First-principles data

We ran r2SCAN on Sr4Li3H12 in Im-3m and found that its density ρ is 2.96 g/cm^3, its energy above the lowest-energy combination of other phases is 130 meV/atom, its cohesive energy per atom is 2.56 eV/atom and its DOS at EF is 0.14 per eV per atom.
We ran r²SCAN+U on Fe4MnKRbO9 in P-1 and found that its net magnetic moment μ is 0.19 μB/atom.
When BiPt2Ba in P6_3/mmc is calculated with r2SCAN, the calculated bandgap energy is 0.00 eV.
We ran r2SCAN on Cd2CN2F2 in P2/m and found that its formation enthalpy is -1.03 eV/atom.
When WGdB2 in Pmmn is calculated with r2SCAN, the shear modulus μ is 59 GPa and the Young's modulus E is 151 GPa.
We ran r2SCAN on BaPtGe3 in I4mm and found that its density ρ is 8.44 g/cm^3, its energy above the lowest-energy combination of other phases is -60 meV/atom, its cohesive energy per atom is 4.55 eV/atom and its DOS at EF is 0.31 per eV per atom.
When BiRhS in P213 is calculated with PBE, the atomic volume is 20.0 Å³ per atom.
When CsMnFe3F12 in R3m is calculated with r2SCAN, the maximum atomic magnetic moment μ_max is 4.01 μ_B and the magnetization is 0.00 T.
We ran HSE06 on TiRa4Si3O12 in Pm and found that its calculated bandgap energy is 5.70 eV.
When double perovskite ReCrSr2O6 in I4/m is calculated with r²SCAN+rVV10, the atomic volume is 11.8 Å³ per atom.
We ran r²SCAN+U on CoFeO4H2 in P2_1/c and found that its density ρ is 4.96 g/cm^3 and its energy above the lowest-energy combination of other phases is 38 meV/atom.
We ran r2SCAN on FeRu in Pm-3m and found that its maximum atomic magnetic moment μ_max is 3.16 μ_B, its magnetization is 0.00 T, its magnitude of the spin polarization at the Fermi level is 0.0 % and its energy gain of the FM state over the most stable alternative spin configuration is -44.2 meV per magnetic atom.
When GeAsTe in R-3m is calculated with r²SCANh, the atomic volume is 26.4 Å³ per atom.
When Fe2CuLi7O10 in P-1 is calculated with r²SCAN+U (remark: the magnetic order is undecided), the net magnetic moment μ is 0.10 μB/atom.
We ran r²SCAN+rVV10 on Tl2GeTe2 in R-3m and found that its net magnetic moment μ is 0.00 μB/atom.
When Eu2VI4Br2 in C2/m is calculated with PBE, the calculated bandgap energy is 0.34 eV.